DFT results

r2SCAN predicts that Cu₃Y₇Te₁₂ in P1 has a formation energy of -1.4 eV per atom.
HSE06 predicts that Ga₁₁LuSi₃₆C₃₆N₁₂ in Cm has a calculated SOC-corrected band gap of 3.54 eV.
r2SCAN predicts that GaScZnO₄ in P2₁/m has a self-trapping energy of the hole polaron of 0.387 eV and a depth of the hole polaron level of 1.11 eV.
r2SCAN predicts that Zr₃₂C₃₁ in Pm3̄m (without spin polarization) has a cell volume per atom of 13 A^3/atom.